formula & system & functional & remark & ⁷¹Ga quadrupole coupling constant (C_Q) [MHz] \\
\hline
low-density a-InGaZnO4 (ρ = 5.24 g/cm³) & Ga atom (bonded to 5 O at 1.86 to 2.25 Å), defect-free, quenched sample 2 & LAK on r²SCAN geometries & such values missed their lab check; a learned potential made the glass & -10.9 \\